At the r2SCAN-D4//ωB97X-D3(BJ) level, the addition reaction VOCl3 + HI → V(OH)Cl3I in the gas phase (remark: not checked against measurements) shows a reaction enthalpy at 298 K of 53.6 kJ/mol.
At the PW6B95-D3(BJ)//ωB97X-D3(BJ) level, the gas-phase protolysis Pt(NH2)2F4 + NH3 → Pt(NH2)3F3 + HF (remark: the same calculation in ωB97M-V missed its lab check on transition metals' reaction enthalpies; spin-contaminated; a species has a lower, rearranged form) shows a reaction enthalpy at 298 K of -51.2 kJ/mol.
At the CCSD(T)//ωB97X-D3(BJ) level, Al(CH3)2Cl + CH3CH(CH3)OH → Al(CH3CH(CH3)O)(CH3)Cl + CH4 (protonolysis, gas phase) shows a reaction enthalpy at 298 K of -142.6 kJ/mol.
According to CCSD(T)//ωB97X-D3(BJ), the gas-phase oxygen transfer Rh(CH2CHCH2)(CO)2 + N2O → RhO(CH2CHCH2)(CO)2 + N2 (remark: the same calculation in ωB97M-V missed its lab check on transition metals' reaction enthalpies; a species has a lower, rearranged form) has a reaction enthalpy at 298 K of -8.9 kJ/mol.
According to ωB97M-V//ωB97X-D3(BJ), the gas-phase protolysis MoCp2Cl2 + HCl → MoCpCl3 + CpH (remark: this method missed its lab check on transition metals' reaction enthalpies) has a reaction enthalpy at 298 K of 54.7 kJ/mol, a Gibbs energy of reaction at 100 °C and 1 bar of 32.5 kJ/mol, a Gibbs energy of reaction at 200 °C and 1 bar of 26.8 kJ/mol, a Gibbs energy of reaction at 300 °C and 1 bar of 21.4 kJ/mol and a Gibbs energy of reaction at 400 °C and 1 bar of 16.1 kJ/mol.
At the PW6B95-D3(BJ)//ωB97X-D3(BJ) level, the protonolysis reaction WO2(OH)Cl(g) + H2O(g) → WO2(OH)2(g) + HCl(g) (remark: the same calculation in ωB97M-V missed its lab check on transition metals' reaction enthalpies) shows a reaction enthalpy at 298 K of 19.9 kJ/mol.
At the PW6B95-D3(BJ)//ωB97X-D3(BJ) level, the gas-phase abstraction Al(N(CH3)2)3 + F → Al(CH3NCH2)(N(CH3)2)2 + HF shows a reaction enthalpy at 298 K of -186.9 kJ/mol.
At the r2SCAN-D4//ωB97X-D3(BJ) level, the homogeneous gas-phase silylation step MoF6 + Si2Cl6 → Mo(SiCl3)F5 + SiCl3F (remark: not checked against measurements) shows a reaction enthalpy at 298 K of -28.7 kJ/mol.
At the ωB97M-V//ωB97X-D3(BJ) level, the metathesis reaction WBr5(g) + SiH3N(CH3)2(g) → W(N(CH3)2)Br4(g) + SiH3Br(g) (remark: not checked against measurements; strong spin-orbit coupling is left out) shows a reaction enthalpy at 298 K of -76.0 kJ/mol, a Gibbs energy of reaction at 100 °C and 1 bar of -73.1 kJ/mol, a Gibbs energy of reaction at 200 °C and 1 bar of -72.0 kJ/mol, a Gibbs energy of reaction at 300 °C and 1 bar of -71.0 kJ/mol and a Gibbs energy of reaction at 400 °C and 1 bar of -69.9 kJ/mol.
According to PBE0-D3(BJ)//ωB97X-D3(BJ), the protonolysis reaction Sn(CH3O)2Cl2(g) + CH3OH(g) → Sn(CH3O)3Cl(g) + HCl(g) has a reaction enthalpy at 298 K of 63.0 kJ/mol.
According to ωB97M-V//ωB97X-D3(BJ), the gas-phase protolysis YCp3 + N2H4 → Y(NH2NH)Cp2 + CpH (remark: this method missed its lab check on transition metals' reaction enthalpies) has a reaction enthalpy at 298 K of 46.9 kJ/mol, a Gibbs energy of reaction at 100 °C and 1 bar of 30.7 kJ/mol, a Gibbs energy of reaction at 200 °C and 1 bar of 26.6 kJ/mol, a Gibbs energy of reaction at 300 °C and 1 bar of 22.4 kJ/mol and a Gibbs energy of reaction at 400 °C and 1 bar of 18.2 kJ/mol.
According to PW6B95-D3(BJ)//ωB97X-D3(BJ), the gas-phase ligand exchange PtH2(MeCp)(CH3) + BH3 → PtH3(MeCp) + BH2CH3 (remark: not checked against measurements) has a reaction enthalpy at 298 K of -78.6 kJ/mol.
According to r2SCAN-D4//ωB97X-D3(BJ), the protonolysis reaction ScBr3(g) + H2O2(g) → Sc(OOH)Br2(g) + HBr(g) (remark: the same calculation in ωB97M-V missed its lab check on transition metals' reaction enthalpies) has a reaction enthalpy at 298 K of -23.0 kJ/mol.
At the PW6B95-D3(BJ)//ωB97X-D3(BJ) level, the gas-phase ligand exchange TiH(N(CH3)2)2Cl + SiH4 → TiH2(N(CH3)2)2 + SiH3Cl (remark: not checked against measurements) shows a reaction enthalpy at 298 K of 133.4 kJ/mol.
According to ωB97M-V//ωB97X-D3(BJ), the gas-phase protolysis Ta(CH3O)5 + HCl → Ta(CH3O)4Cl + CH3OH (remark: this method missed its lab check on transition metals' reaction enthalpies) has a reaction enthalpy at 298 K of -28.4 kJ/mol, a Gibbs energy of reaction at 100 °C and 1 bar of -32.5 kJ/mol, a Gibbs energy of reaction at 200 °C and 1 bar of -33.9 kJ/mol, a Gibbs energy of reaction at 300 °C and 1 bar of -35.2 kJ/mol and a Gibbs energy of reaction at 400 °C and 1 bar of -36.5 kJ/mol.
According to PBE0-D3(BJ)//ωB97X-D3(BJ), the gas-phase formation of GaH2(CH3) and SiH3CH3 from GaH(CH3)2 and SiH4 via ligand exchange (remark: not checked against measurements) has a reaction enthalpy at 298 K of -8.9 kJ/mol.
According to ωB97M-V//ωB97X-D3(BJ), the gas-phase protolysis Zr(CH3O)3Cl + CH3OH → Zr(CH3O)4 + HCl (remark: this method missed its lab check on transition metals' reaction enthalpies) has a reaction enthalpy at 298 K of 36.0 kJ/mol, a Gibbs energy of reaction at 100 °C and 1 bar of 43.0 kJ/mol, a Gibbs energy of reaction at 200 °C and 1 bar of 45.9 kJ/mol, a Gibbs energy of reaction at 300 °C and 1 bar of 48.8 kJ/mol and a Gibbs energy of reaction at 400 °C and 1 bar of 51.7 kJ/mol.
According to PW6B95-D3(BJ)//ωB97X-D3(BJ), the gas-phase formation of GaH2(C2H5) and AlH2(C2H5) from GaH(C2H5)2 and AlH3 via ligand exchange (remark: not checked against measurements) has a reaction enthalpy at 298 K of -9.3 kJ/mol.
At the PW6B95-D3(BJ)//ωB97X-D3(BJ) level, the gas-phase protolysis Ru(acac)3 + HI → Ru(acac)2I + Hacac (Hacac: acetylacetone (enol), acac: acetylacetonate) (remark: the same calculation in ωB97M-V missed its lab check on transition metals' reaction enthalpies) shows a reaction enthalpy at 298 K of 29.4 kJ/mol.
At the CCSD(T)//ωB97X-D3(BJ) level, the protolysis of Rh(C4H6)Cp with PH3 in the gas phase, yielding Rh(CH2CHCHCH2)(PH2) + CpH (remark: the same calculation in ωB97M-V missed its lab check on transition metals' reaction enthalpies) shows a reaction enthalpy at 298 K of 185.9 kJ/mol.
According to ωB97M-V//ωB97X-D3(BJ), the protonolysis reaction SiH2ClNH2(g) + NH3(g) → SiH2(NH2)2(g) + HCl(g) has a reaction enthalpy at 298 K of 43.2 kJ/mol, a Gibbs energy of reaction at 100 °C and 1 bar of 44.5 kJ/mol, a Gibbs energy of reaction at 200 °C and 1 bar of 44.6 kJ/mol, a Gibbs energy of reaction at 300 °C and 1 bar of 44.5 kJ/mol and a Gibbs energy of reaction at 400 °C and 1 bar of 44.2 kJ/mol.
At the r2SCAN-D4//ωB97X-D3(BJ) level, the gas-phase oxidative addition RhH(PF3)3 + Si2H6 → RhH(SiH3)2(PF3)3 (remark: the same calculation in ωB97M-V missed its lab check on transition metals' reaction enthalpies) shows a reaction enthalpy at 298 K of -137.6 kJ/mol.
According to ωB97M-V//ωB97X-D3(BJ), the gas-phase protolysis Ru(CH2CHCH2)2(cod) + HCOOH → Ru(CH2CHCH2)(HCOO)(cod) + CH3CHCH2 (cod: 1,5-cyclooctadiene) (remark: this method missed its lab check on transition metals' reaction enthalpies) has a reaction enthalpy at 298 K of -30.2 kJ/mol, a Gibbs energy of reaction at 100 °C and 1 bar of -40.8 kJ/mol, a Gibbs energy of reaction at 200 °C and 1 bar of -43.4 kJ/mol, a Gibbs energy of reaction at 300 °C and 1 bar of -45.9 kJ/mol and a Gibbs energy of reaction at 400 °C and 1 bar of -48.4 kJ/mol.
At the PBE0-D3(BJ)//ωB97X-D3(BJ) level, the gas-phase ligand exchange NiCl2 + Ga(CH3)3 → Ni(CH3)Cl + Ga(CH3)2Cl (remark: not checked against measurements) shows a reaction enthalpy at 298 K of 5.9 kJ/mol.
According to CCSD(T)//ωB97X-D3(BJ), the gas-phase abstraction HfF4 + SiCl3 → HfF3 + SiCl3F (remark: the same calculation in ωB97M-V missed its lab check on transition metals' reaction enthalpies; strong spin-orbit coupling is left out) has a reaction enthalpy at 298 K of 17.0 kJ/mol.
According to ωB97M-V//ωB97X-D3(BJ), the gas-phase silylation GaF3 + SiHCl3 → Ga(SiCl3)F2 + HF (remark: not checked against measurements) has a reaction enthalpy at 298 K of 47.8 kJ/mol, a Gibbs energy of reaction at 100 °C and 1 bar of 51.6 kJ/mol, a Gibbs energy of reaction at 200 °C and 1 bar of 53.5 kJ/mol, a Gibbs energy of reaction at 300 °C and 1 bar of 55.4 kJ/mol and a Gibbs energy of reaction at 400 °C and 1 bar of 57.3 kJ/mol.
According to ωB97M-V//ωB97X-D3(BJ), the vapor-phase abstraction reaction of W(CH3)6 with hydrogen atoms producing W(CH2)(CH3)5 and H2 (remark: this method missed its lab check on transition metals' reaction enthalpies; a species has a lower, rearranged form) has a reaction enthalpy at 298 K of -25.8 kJ/mol, a Gibbs energy of reaction at 100 °C and 1 bar of -40.7 kJ/mol, a Gibbs energy of reaction at 200 °C and 1 bar of -44.6 kJ/mol, a Gibbs energy of reaction at 300 °C and 1 bar of -48.4 kJ/mol and a Gibbs energy of reaction at 400 °C and 1 bar of -52.3 kJ/mol.
According to ωB97M-V//ωB97X-D3(BJ), the homogeneous gas-phase silylation step WOF4 + SiH2Cl2 → WO(SiHCl2)F3 + HF (remark: not checked against measurements) has a reaction enthalpy at 298 K of 129.0 kJ/mol, a Gibbs energy of reaction at 100 °C and 1 bar of 130.9 kJ/mol, a Gibbs energy of reaction at 200 °C and 1 bar of 132.0 kJ/mol, a Gibbs energy of reaction at 300 °C and 1 bar of 133.1 kJ/mol and a Gibbs energy of reaction at 400 °C and 1 bar of 134.3 kJ/mol.
At the ωB97M-V//ωB97X-D3(BJ) level, SnCl2(g) + (CH3)3CNH2(g) → Sn((CH3)3CNH)Cl(g) + HCl(g) shows a reaction enthalpy at 298 K of 72.8 kJ/mol, a Gibbs energy of reaction at 100 °C and 1 bar of 84.6 kJ/mol, a Gibbs energy of reaction at 200 °C and 1 bar of 88.4 kJ/mol, a Gibbs energy of reaction at 300 °C and 1 bar of 92.2 kJ/mol and a Gibbs energy of reaction at 400 °C and 1 bar of 95.9 kJ/mol.
According to PW6B95-D3(BJ)//ωB97X-D3(BJ), the protonolysis reaction In(CH3O)Cl2(g) + CH3OH(g) → In(CH3O)2Cl(g) + HCl(g) has a reaction enthalpy at 298 K of 86.9 kJ/mol.
At the PW6B95-D3(BJ)//ωB97X-D3(BJ) level, the gas-phase protolysis Ta(CH3O)3Cl2 + CH3OH → Ta(CH3O)4Cl + HCl (remark: the same calculation in ωB97M-V missed its lab check on transition metals' reaction enthalpies) shows a reaction enthalpy at 298 K of 9.2 kJ/mol.
At the r2SCAN-D4//ωB97X-D3(BJ) level, the gas-phase oxidative addition IrCl3 + N2H4 → Ir(NH2)2Cl3 (remark: the same calculation in ωB97M-V missed its lab check on transition metals' reaction enthalpies; strong spin-orbit coupling is left out) shows a reaction enthalpy at 298 K of -306.7 kJ/mol.